Task: estimate the r²SCAN result for Sc4NbGa3 (space group I4/mcm).
Answer: magnetization M 0.0 Bohr magnetons per atom

Task: estimate the r²SCAN result for Sc₂NiPt₂ (space group Immm).
Answer: magnetization M 0.0 Bohr magnetons per atom

Task: estimate the r²SCAN result for TaNbCrMn (space group P4mm).
Answer: magnetization M 0.2 Bohr magnetons per atom

Task: estimate the r2SCAN+rVV10 result for KCeRhS₃ (space group P2₁/m).
Answer: magnetization M 0.0 Bohr magnetons per atom